Computed values

- (100) AlP surface [F-43m], P site 0.05 Å under the highest surface atom, stepped slab, 19.2 Å thick, 5.47 × 5.47 Å² cell: DFT (r2SCAN) (remark: may depend on the slab's thickness) QTAIM atomic charge -1.95 e, minimum P-Al distance 2.186 Å
- (100) NiSi surface [Pnma], MnP-type structure, axes b < a < c, 15.3 Å slab, with a stepped cut in a cell of 6.49 × 6.49 Å at 118°, on one of the slab's two faces, for the Si atom 0.41 Å below the outermost atom: DFT (r2SCAN) (remark: may depend on the slab's thickness) QTAIM atomic charge 0.19 e, minimum Si-Ni distance 2.223 Å
- AlN [P63mc], (0001) surface, wurtzite structure, 19.9 Å slab, with a stepped cut in a cell of 6.21 × 6.21 Å at 60°, on one of the slab's two faces, for the N atom 1.02 Å below the outermost atom: DFT (r2SCAN) (remark: may depend on the slab's thickness) QTAIM atomic charge -2.36 e, minimum N-Al distance 1.775 Å
- (0001) SiO2 surface [P3_121], α-quartz structure, 16.2 Å slab, cut between atomic planes 0.54 Å apart, with O outermost on both sides, reconstructed in a cell of 4.91 × 8.51 Å, for the O atom 0.17 Å below the outermost atom: DFT (r2SCAN) (remark: the slab may have begun to change phase, so it may depend on the thickness; the clean faces are a reconstruction, which may need heat to form; may depend on the slab's thickness) QTAIM atomic charge -1.62 e, minimum O-Si distance 1.609 Å